Pd3In(10-10) slab (space group P63/mmc), slab thickness = 9.8 Å | rVV10 (remark: doubtful) | density of states within about 0.2 eV of the Fermi energy 0.761 states/eV per atom
LN-type ZnTiO3, Ag_Zn defect, 25% Ag-doped | DFT (LDA) | net magnetic moment of the simulation cell (spin only) 1 μB | maximum spin magnetic moment on a single atom 0.365 μB
RbMgCrF6 (space group P312), Mn substituting for Cr, 1 in 6 | DFT-PBEsol | net magnetic moment of the simulation cell (spin only) 19 μB | maximum spin magnetic moment on a single atom 3.331 μB
TaPdNiTe3, V_Te^× defect (next to 3 Pd and 1 Ta) in a sheet, 36-site supercell | DFT-r2SCAN (remark: doubtful) | vacuum work function 4.6 eV
ScZr3Sn2 (space group P-4m2), C_i^× defect, 24-site supercell | vdW-DF3-opt1 | density of states within about 0.4 eV of the Fermi energy 0.776 states/eV per atom
SnZnSSe, 2D form | HSE12s | calculated max. energy gap near E_F 2.475 eV | calculated ε(lowest unoccupied) − ε(highest occupied) 2.475 eV
Sr2O5I (space group C2), (001) surface, 11.3 Å film | vdW-DF2 | vacuum work function 3.6 eV
ordered Ga0.6Al0.4P0.6Sb0.4(100) slab (space group Imm2), slab thickness = 6.1 Å | DFT-HSE06 | calculated VBM–CBM gap 0.9 eV
ordered In0.2Ga0.8As0.2Sb0.8 (space group Cm), V_Ga^× defect (site 1 of 4), 30-site supercell | SCAN+rVV10 | calculated ε(lowest unoccupied) − ε(highest occupied) 0.000 eV
WSi4C5 (space group P3m1), Ga substituting for Si (site 2 of 4), 1 in 16 | DFT-PBEsol | energy of substitution 2.1 eV
Y2ZnSn(100) slab (space group P21/m), slab thickness = 11.2 Å | SOGGA | vacuum work function 3.7 eV
BaPd2P2 (space group Cmme) | vdW-DF | density of states within about 0.4 eV of the Fermi energy 0.520 states/eV per atom
ordered PbS0.5Se0.5 (space group Pm) | DFT-PBEsol | a 6.014 Å | b lattice parameter 5.998 Å | c-axis lattice parameter 9.511 Å
MgV2O4 (space group Imma), N substituting for O (next to 2 Mg and 2 V), 1 in 16 | DFT-r2SCAN | density of states within about 0.4 eV of the Fermi energy 0.299 states/eV per atom | degree of spin polarisation around E_F 99.95 % | net magnetic moment of the simulation cell (spin only) 15 μB | maximum spin magnetic moment on a single atom 1.807 μB
In2Ga2Al3P7 (space group R3m), V_P^× defect (site 4 of 7), 42-site supercell | LAK (remark: doubtful) | net magnetic moment of the simulation cell (spin only) 0.333 μB | maximum spin magnetic moment on a single atom 0.060 μB
NiB2O4 (space group C2/c), Br_O defect (site 1 of 2), 12.5% Br-doped | LAK (remark: not the ground state) | net magnetic moment of the simulation cell (spin only) 3 μB | maximum spin magnetic moment on a single atom 1.416 μB
SrCo2PAs (space group I4mm) | MACE-MPA-0 (machine-learned potential) | bulk modulus B 86 GPa
SrRh2Zn2(100) slab (space group I4/mmm), slab thickness = 6.4 Å | DFT-r2SCAN | vacuum work function 4.0 eV
Fe6Co(11-20) slab (space group R-3), slab thickness = 5.2 Å | PBEsol+DMFT | calculated VBM–CBM gap 0.0 eV
ordered Sn0.5Ge0.5S0.5Te0.5 (space group Pm) | r2SCAN+rVV10 | atomic volume 27 Å³/atom
Ti4Ru(10-10) slab (space group R-3m), slab thickness = 7.7 Å | DFT-HSE06 | calculated VBM–CBM gap 0.0 eV
YScPt2(110) slab (space group Fm-3m), slab thickness = 4.8 Å | DFT-r2SCAN | ⟨d_NN⟩ 2.701 Å | z_max − z_min of the slab's atomic positions 2.814 Å | shortest interatomic distance 2.668 Å
Tl2Cu2GeTe4(110) slab (space group Fmm2), slab thickness = 4.1 Å | HISS (remark: doubtful: it includes the strain energy of another functional's geometry) | surface energy γ 0.2 J/m^2
HfZrMo(100) slab (space group I4mm), slab thickness = 8.4 Å | DFT-PBEsol | surface energy γ 2.1 J/m^2